First-principles data

crystal; theory; remark; shortest distance to an F atom at the transition state of the lowest-barrier hop [Å]; z_TS − z_top(clean) for the lowest-barrier hop [Å]; adatom spin moment magnitude (Hirshfeld) at the lowest-barrier hopping saddle point [μ_B]
single titanium adatom on the fluorine-terminated (111) surface of silicon (one fluorine atom per top-layer atom); r2SCAN+rVV10; an idealized termination; 2.06; 0.44; 2.40